Calculated properties

According to r2SCAN, BaWS4 (space group #141) has a lowest ω_opt(Γ) (< 0 if imaginary) of -35.67 cm-1, an ε∞ (isotropic average) of 4.311 and a directionally averaged long-wavelength refractive index of 2.076.
According to HSE06, OsAu5 (space group #65) has a lowest ω_opt(Γ) (< 0 if imaginary) of 66.02 cm-1.
According to PBEsol, V2MoRh (space group #123) has a lowest ω_opt(Γ) (< 0 if imaginary) of 113.1 cm-1.
At the B3LYP level, K2ZnGeCl6 (space group R3) (+3% biaxial strain in the (10-10) plane) shows a lowest ω_opt(Γ) (< 0 if imaginary) of 35.26 cm-1.